First-principles data

At the DFT (r2SCAN) level, Sr₂CaO₃ (P3̄m1, no. 164) shows an energy to sulfide it with H2S of -1.19 eV per H₂S.